4H-SiC in P63mc, Sc on C's site, 4H polytype, hexagonal (h) C site, charge +3, 2 unpaired electrons, Sc relaxed off the site, like an interstitial beside a vacancy, no free-carrier scattering, 1e20 defects/cm³, averaged over directions | PBEsol (partly with r2SCAN force constants) + T-matrix and Boltzmann transport (remark: the same calculation in r2SCAN missed its lab check on dopants that give free carriers; the defect's scattering is probably a little low; leaves out scattering by the defect's spin or reorientation; from a small supercell, whose images affect the defect strongly) | LTC at 300 K with the defect modelled solely by changes in interatomic force constants: 140 W/mK
α-Ga2O3 in R-3c, Cu_Ga center, charge state 0, 2 unpaired spins, defect concentration 1e20 cm⁻³ | HSE06 (partly with r2SCAN force constants) + T-matrix and Boltzmann transport (remark: the same calculation in r2SCAN missed its lab check; leaves out scattering by the defect's spin or reorientation) | 300 K lattice thermal conductivity k⊥c: 14.0 W/mK | lattice thermal conductivity along the c axis at 300 K: 15.4 W/mK